Computed values

r2SCAN run on NdMn4Al8 (space group I4/mmm) finished: worst-axis ρ0λ = 33.6 ×10⁻¹⁶ Ω m²
r2SCAN run on orthorhombic LaCuSi (space group Immm, no. 71) finished: worst-axis ρ0λ = 48.9 ×10⁻¹⁶ Ω m²
r2SCAN run on Hf2V2GeSi (space group P4mm) finished: worst-axis ρ0λ = 29.7 ×10⁻¹⁶ Ω m²
r2SCAN run on monoclinic Ti₂V₄C₃S₃ (space group C2/c, no. 15) finished: worst-axis ρ0λ = 56.5 ×10⁻¹⁶ Ω m²
r²SCAN+rVV10 run on Y2SnTe (space group R-3m) finished: worst-axis ρ0λ = 65.8 ×10⁻¹⁶ Ω m²
r2SCAN run on Hf2TaGe6 (space group C222) finished: worst-axis ρ0λ = 20.3 ×10⁻¹⁶ Ω m²
r2SCAN run on CuAuGa (space group I4mm) finished: worst-axis ρ0λ = 10.0 ×10⁻¹⁶ Ω m²
r2SCAN run on hexagonal MgRu₆As₄ (space group P6̄m2, no. 187) finished: worst-axis ρ0λ = 27.3 ×10⁻¹⁶ Ω m²
r2SCAN run on rhombohedral Ba₂Pd₆GaAs (space group R3̄m, no. 166) finished: worst-axis ρ0λ = 218 ×10⁻¹⁶ Ω m²
r2SCAN run on tetragonal YPdAl₆ (space group P4/mmm, no. 123) finished: worst-axis ρ0λ = 24.1 ×10⁻¹⁶ Ω m²
r2SCAN run on BaAl2 (space group C2/m) finished: worst-axis ρ0λ = 42.2 ×10⁻¹⁶ Ω m²
r2SCAN run on YRuRhP2 (space group I-4m2) finished: worst-axis ρ0λ = 18.8 ×10⁻¹⁶ Ω m²
r2SCAN run on tetragonal La₅PdGa₄ (space group P4/mmm, no. 123) finished: worst-axis ρ0λ = 112 ×10⁻¹⁶ Ω m²
r2SCAN run on monoclinic InTi₅Se₈ (space group C2/m, no. 12) finished: worst-axis ρ0λ = 215 ×10⁻¹⁶ Ω m², transport spin polarization Pt = -20 %
r2SCAN run on tetragonal SrMnFeAs₂ (space group I4̄m2, no. 119) finished: worst-axis ρ0λ = 808 ×10⁻¹⁶ Ω m²
r2SCAN run on tetragonal La₂YPd₄Ge₃ (space group P4̄m2, no. 115) finished: worst-axis ρ0λ = 27.1 ×10⁻¹⁶ Ω m²
r2SCAN run on tetragonal ZrRh₄Zn₂Si (space group P4/mmm, no. 123) finished: worst-axis ρ0λ = 38.4 ×10⁻¹⁶ Ω m²
r2SCAN run on orthorhombic Ca₃Pd₂Pt (space group Cmmm, no. 65) finished: worst-axis ρ0λ = 26.3 ×10⁻¹⁶ Ω m²
r2SCAN run on V4Mo3Cr2 (space group C2/m) finished: worst-axis ρ0λ = 9.27 ×10⁻¹⁶ Ω m²
r2SCAN run on orthorhombic Ba₂MgIr₄Si₄ (space group Cmcm, no. 63) finished: worst-axis ρ0λ = 110 ×10⁻¹⁶ Ω m²
r2SCAN run on Sr2Zn4In3Ge (space group P-4m2) finished: worst-axis ρ0λ = 31.8 ×10⁻¹⁶ Ω m²
r2SCAN run on monoclinic CuAu₃Zn₆ (space group P2₁/m, no. 11) finished: worst-axis ρ0λ = 12.4 ×10⁻¹⁶ Ω m²
r2SCAN run on orthorhombic PdUSe₃ (space group Pnma, no. 62) finished: worst-axis ρ0λ = 956 ×10⁻¹⁶ Ω m², transport spin polarization Pt = 22 %
r2SCAN run on monoclinic FeCoPd₂ (space group Cm, no. 8) finished: worst-axis ρ0λ = 14.7 ×10⁻¹⁶ Ω m², transport spin polarization Pt = 69 %